DFT results

At the HSE06 level, CaScCCl (P63mc) shows a calculated band gap of 2.32 eV.

At the HSE06 level, BaMn3S4 (#13) shows a largest atomic moment of 4.22 μB, a magnetisation of 0.00 T and a lead of parallel spins over the best other order of -219 meV per magnetic atom.

At the r²SCAN level, ZnAl2SnAs4 (I-42m) shows a volume of 24.0 Å³/atom.

According to r²SCAN+rVV10, Cu3SiTe (#198) has a density of 6.65 g/cm³, an energy above competing phases of 207 meV/atom, a cohesive energy of 3.83 eV/atom and a states at Fermi level of 0.36 per eV per atom.